## hydroxylated wurtzite ZnO(0001) (5.6 bridging OH/nm²), surface Zn atom (bonded to 4 O; 1.2 Å below the adsorbate-free surface's top heavy atom) beside intact adsorbed H2S, adsorption density 0.92 nm⁻²
r²SCAN on r²SCAN+rVV10 geometries results
remark: the slab has an unscreened polarization field; at best metastable, as a reacted form is lower; a bond of the surface opens
Zn Bader charge (ground state): 1.28 e
Bader charge on Zn in the core-hole state, including the charge of the hole: 1.87 e